{"formula": "bare W(110)", "case": "surface W atom (bonded to 10 W, and to O and C of the adsorbate; 0.2 Å above the adsorbate-free surface's top heavy atom) beside intact adsorbed CO2, coverage 0.88 per nm²", "xc": "RPBE ΔSCF on r²SCAN+rVV10 geometries", "remark": "its lab check passed, but had no case like this; at best metastable, as a reacted form is lower", "core-level W 4f7/2 binding energy (from the Fermi level, calibrated to one measured line) [eV]": 31.57, "core-level W 4f7/2 binding-energy shift (relative to the substrate's own line) [eV]": 0.18}